Computed values

| Crystal | Symmetry | Case | Theory | Computed smallest direct gap [eV] |
|---|---|---|---|---|
| Cu<sub>6</sub>Hg<sub>3</sub>As<sub>4</sub>S<sub>12</sub> | R3 | uniaxial strain ∥ [0001]: +1.5% | PBE | 0.396 |